Simulation summary

| crystal | case | theory | remark | result |
|---|---|---|---|---|
| SiHOC(CF$_3$)(CHC(CF$_3$)(O))* on Ir(211) | - | RPBE//rev-vdW-DF2 | the same calculation in rev-vdW-DF2 missed its lab check | formation energy with respect to gaseous H$_2$O, CH$_4$, SiH$_4$, HF and H$_2$ 9.24 eV |
| CH$_3$NCCH adsorbed on the Ru (10$\bar{1}$1) facet | - | rev-vdW-DF2 | this method missed its lab check | E$_f$ [CH$_4$(g)/NH$_3$(g)/H$_2$(g) reference] 1.97 eV |
| interstitial H near the interface of Al2O3 on As-terminated In0.5Ga0.5As(001) | 1.6 Å into the In0.5Ga0.5As from interface 2, the lower As-terminated (001) face of In0.5Ga0.5As against Al2O3, bonded to 1 As at charge +1, bonded to 1 As at charge -1, Fermi level at the VBM of In0.5Ga0.5As, against H2 molecules | r²SCAN | one site in one model; not checked against measurements | E$_{form}$(q = +1) -0.02 eV; E$_{form}$(q = 0) 0.36 eV |
| Ti(HBr)NBr$_3$ on N/Ti-terminated TiN(100) | - | RPBE//rev-vdW-DF2 | the same calculation in rev-vdW-DF2 missed its lab check | E$_{form}$ using solid Ti and HBr, NH$_3$ and H$_2$ gases as references -4.93 eV |
| atomic H adsorbed on Al-terminated RuAl(100) precovered with 5.6 CH3 per nm² | 1.07 nm² cell | optB88-vdW//rev-vdW-DF2 | the same calculation in rev-vdW-DF2 missed its lab check on clean surfaces | formation energy referenced to gas-phase H$_2$ -0.19 eV; change in adsorption energy relative to the clean surface (positive = weaker binding) 0.06 eV |
| interstitial fluorine in low-density amorphous InGaZnO$_4$ (4.75 g/cm³) | mean over sites, Fermi level at the conduction band minimum, against ½F$_2$ | HISS | a learned potential made the glass; not checked against measurements | E$_{form}$, charge state -1 -3.95 eV |
| OH adsorbed on Mo(110) precovered with 7.1 F per nm² | 1.12 nm² cell | rev-vdW-DF2 | this method missed its lab check on clean surfaces | E$_f$ (vs. H$_2$O(g), H$_2$(g)) -1.20 eV; change in adsorption energy relative to the clean surface (positive = weaker binding) 0.21 eV |
| CH3CH(CH3)NH adsorbed on Al/Ni-terminated NiAl(110) | - | r2SCAN+rVV10//rev-vdW-DF2 | the same calculation in rev-vdW-DF2 missed its lab check | E$_f$ [CH$_4$(g)/NH$_3$(g)/H$_2$(g) reference] 1.56 eV |
| F_i in amorphous Ga$_2$O$_3$ | site where it relaxes to a fluoride ion in charge state -1, F coordinated to two Ga atoms at 1.94 and 2.13 Å, E$_F$ at the CBM, relative to ½F$_2$ | HISS | a learned potential made the glass; not checked against measurements; one site in one model | E$_{form}$, charge state -1 -4.21 eV |
| CH$_3$C(CH$_2$)CH$_2$* on the N-terminated ε-TaN(10$\bar{1}$1) surface | - | RPBE//rev-vdW-DF2 | the same calculation in rev-vdW-DF2 missed its lab check | E$_f$ (vs. CH$_4$(g), H$_2$(g)) 3.39 eV |
| H_i near the a-HfO$_2$/a-InGaZnO$_4$ interface | d = 0.3 Å into a-HfO$_2$ from interface 1, configuration 1 O at q = +1 and 1 In + 1 Zn at q = -1, E$_F$ − E$_V$(a-InGaZnO$_4$) = 0, H$_2$-molecule chemical potential | HSE06 | one site in one model; not checked against measurements | E$_{form}$(q = +1) -3.34 eV; E$_{form}$(q = 0) 2.80 eV |
| CHC(O)O adsorbed on the Rh (111) facet | - | rev-vdW-DF2 | this method missed its lab check | E$_f$ [CH$_4$(g)/H$_2$O(g)/H$_2$(g) reference] 3.09 eV |
| substitutional N on the O site in amorphous In-Zn-O (In:Zn = 1:2) | averaged over sites, E$_F$ = CBM, ½N$_2$ and ½O$_2$ references | r²SCAN | a learned potential made the glass; not checked against measurements, and a related check on crystals missed | E$_{form}$, charge state +1 4.93 eV; E$_{form}$, charge state -1 4.27 eV |
| CH3CH2CHC adsorbed on Si-terminated ZrSi2(021) (axes c < a < b) | - | optB88-vdW//rev-vdW-DF2 | the same calculation in rev-vdW-DF2 missed its lab check | E$_f$ (vs. CH$_4$(g), H$_2$(g)) 3.11 eV |
| Cl_O defect in a-In-Ga-Zn-O with a cation ratio of In:Ga:Zn = 1:1:2 | averaged over sites, E$_F$ = CBM, ½Cl$_2$ and ½O$_2$ references | DD-PBE0 | a learned potential made the glass; not checked against measurements; some of its traps are shallow in r2SCAN, and may ionise in a larger cell | E$_{form}$, charge state -1 2.84 eV |
| atomic Co adsorbed on Si-terminated CoSi2(111) precovered with 16.1 Si per nm² | supercell area of 1.12 nm² | RPBE//rev-vdW-DF2 | the same calculation in rev-vdW-DF2 missed its lab check on clean surfaces | E$_f$ vs. bulk Co 0.37 eV; change in adsorption energy relative to the clean surface (positive = weaker binding) 0.75 eV |
| interstitially incorporated O$_2$ molecule in amorphous indium-gallium oxide (In:Ga molar ratio of 1:2) | site beside a cavity, triplet O$_2$ when q = 0, no metal–O bond at either end, n-type limit with E$_F$ at the CBM, vs. O$_2$ gas | HISS | a learned potential made the glass; not checked against measurements, and a related check on crystals missed; without dispersion; one site in one model | E$_{form}$, charge state 0 1.43 eV; E$_{form}$, charge state -1 -0.06 eV; E$_{form}$, charge state -2 -1.27 eV |
| H/MoSi$_2$(112) (tetragonal, Si termination, O precoverage 14.5 nm⁻²) | supercell area of 1.24 nm² | r2SCAN+rVV10//rev-vdW-DF2 | the same calculation in rev-vdW-DF2 missed its lab check on clean surfaces; the surface itself rearranges; the layer has a lower arrangement that the search missed; may include a further rebuilding of the surface | formation energy referenced to gas-phase H$_2$ -0.57 eV; change in adsorption energy relative to the clean surface (positive = weaker binding) 0.05 eV |
| adsorbed SiH$_3$SiH$_2$SiH$_2$ on the Si-terminated (111) surface of C54-phase TiSi$_2$ at a preadsorbed Si coverage of 8.8 atoms nm⁻² | supercell area of 1.36 nm² | RPBE//rev-vdW-DF2 | the same calculation in rev-vdW-DF2 missed its lab check on clean surfaces | E$_f$ (vs. SiH$_4$(g), H$_2$(g)) 0.07 eV; change in adsorption energy relative to the clean surface (positive = weaker binding) -0.35 eV |
| interstitial O in amorphous In-Ga oxide (In:Ga = 1:5) | at a site where it rests at charge 0 as a peroxide ion, with O bonded to Ga at 1.99 Å, Ga at 2.07 Å, and O bonded to Ga at 1.88 Å, Ga at 2.34 Å, Fermi level at the conduction band minimum, against ½O2 | HSE06 | a learned potential made the glass; not checked against measurements, and a related check on crystals missed; one site in one model | E$_{form}$, charge state 0 1.07 eV; E$_{form}$, charge state -2 -2.83 eV |
| Cl_O defect in a-In-Ga-Zn-O with a cation ratio of In:Ga:Zn = 10:1:1 | fourfold O site in the pristine host with Ga at 1.86 Å and In at 2.18, 2.24 and 2.28 Å, E$_F$ = E$_C$, ½Cl$_2$ and ½O$_2$ as references | r²SCAN | a learned potential made the glass; not checked against measurements; one site in one model; includes a lasting rearrangement of the glass | E$_{form}$, charge state +1 1.52 eV |
| Mo(NH$_2$)I$_3$/β-Mo$_2$N(001) (mixed Mo/N termination) | - | optB88-vdW//rev-vdW-DF2 | the same calculation in rev-vdW-DF2 missed its lab check; the program warned about an electronic state; close to its periodic image, so may depend on the cell's size; some starts fell apart, so it may be short-lived | E$_{form}$ using solid Mo and HI, NH$_3$ and H$_2$ gases as references -6.99 eV |
| Pt(CO) adsorbed on Si-terminated PtSi(011) (axes b < a < c) | - | optB88-vdW//rev-vdW-DF2 | the same calculation in rev-vdW-DF2 missed its lab check | E$_{form}$ using solid Pt and CH$_4$, H$_2$O and H$_2$ gases as references 1.12 eV |
| CH$_3$CNCH$_3$ on Ni/Si-terminated NiSi(111) | - | RPBE//rev-vdW-DF2 | the same calculation in rev-vdW-DF2 missed its lab check | E$_f$ [CH$_4$(g)/NH$_3$(g)/H$_2$(g) reference] 3.06 eV |
| CHCHC adsorbed on Sc/Si-terminated ScSi(010) (axes c < a < b) | - | r2SCAN+rVV10//rev-vdW-DF2 | the same calculation in rev-vdW-DF2 missed its lab check | E$_f$ (vs. CH$_4$(g), H$_2$(g)) 3.84 eV |
| Ni(PF$_3$)$_2$(ads) on NiSi$_2$(111) with Si termination | - | rev-vdW-DF2 | this method missed its lab check | E$_{form}$ using solid Ni and HF, PH$_3$ and H$_2$ gases as references -4.72 eV |
| CH3O adsorbed on Si-terminated Mo3Si(110) | - | optB88-vdW//rev-vdW-DF2 | the same calculation in rev-vdW-DF2 missed its lab check | E$_f$ [CH$_4$(g)/H$_2$O(g)/H$_2$(g) reference] 0.10 eV |
| SiH2N(CH3)2 adsorbed on Si-terminated tetragonal WSi2(112) | - | RPBE//rev-vdW-DF2 | the same calculation in rev-vdW-DF2 missed its lab check | formation energy w.r.t. CH$_4$(g) + NH$_3$(g) + SiH$_4$(g) + H$_2$(g) 1.30 eV |
| an O vacancy near the interface of amorphous HfO2 on amorphous In2O3 | 6.5 Å into the amorphous In2O3 from interface 1, at a site bonded to 4 In, Fermi level at the VBM of amorphous In2O3, against O2 molecules | HISS | one site in one model; a lower structure may be missing; not checked against measurements | E$_{form}$(q = +2) -2.34 eV |